Computed values

LiPd2 (Fd-3m, No. 227), Ag(Li) defect, substitution level 1/8 / MS-PBEl / density of states N(E) averaged over approximately EF ± 0.4 eV: 0.425 states/eV per atom
PdIn2 (I4/mcm, No. 140) / DFT (LDA) / density of states N(E) averaged over approximately EF ± 0.4 eV: 0.386 states/eV per atom
PtNi5Al6 (Pmmm, No. 47), neutral V(Ni) defect (site 1 of 3), 24-atom simulation cell / DFT-PBEsol / density of states N(E) averaged over approximately EF ± 0.4 eV: 0.416 states/eV per atom
Ti2Ge (I4/mmm, No. 139) / rVV10 / density of states N(E) averaged over approximately EF ± 0.4 eV: 0.961 states/eV per atom
Zr3NiSi3 (C2/m, No. 12), Ge(Si) defect (next to 1 Ni, 1 Si and 7 Zr), 8.33% Ge substitution / vdW-DF-cx / density of states N(E) averaged over approximately EF ± 0.4 eV: 0.503 states/eV per atom
La2Ir2RhHg (C2/m) / DFT-r2SCAN / density of states N(E) averaged over approximately EF ± 0.4 eV: 0.657 states/eV per atom / excess enthalpy over a mechanical mixture of R-3m La2Rh3Hg and R-3m La2Ir3Hg: -2.328 meV per atom
MoTe2 (P21/m) / r2SCAN+D3(BJ) / density of states N(E) averaged over approximately EF ± 0.4 eV: 0.302 states/eV per atom
Ag3BiO4 (P-43n) / vdW-DF3-opt2 / density of states N(E) averaged over approximately EF ± 0.4 eV: 0.461 states/eV per atom
GdPt2Si2 (P4/nmm, No. 129), Co(Pt) defect (5-fold site), 25% Co substitution / DFT-HSE06 (remark: doubtful: the cells may be in different spin or electronic states, so their differences needn't come from the stated change) / density of states N(E) averaged over approximately EF ± 0.4 eV: 0.376 states/eV per atom / spin polarization near the Fermi level: 4.92 % / cell spin magnetic moment: 14.76 μB
Zr4InGe (P4/mcc, No. 124), neutral V(Ge) defect, 24-atom simulation cell / DFT-r2SCAN / density of states N(E) averaged over approximately EF ± 0.4 eV: 0.885 states/eV per atom
CoPdNi2 (P-6m2, No. 187), Fe(Pd) defect, substitution level 1/9 / DFT-PBEsol / density of states N(E) averaged over approximately EF ± 0.4 eV: 1.169 states/eV per atom / spin polarization near the Fermi level: -65.13 % / maximum spin magnetic moment on a single atom: 2.958 μB
SrPtAs (I41md), K substituting for Sr, 1 in 10 / DFT-PBEsol / density of states N(E) averaged over approximately EF ± 0.4 eV: 0.439 states/eV per atom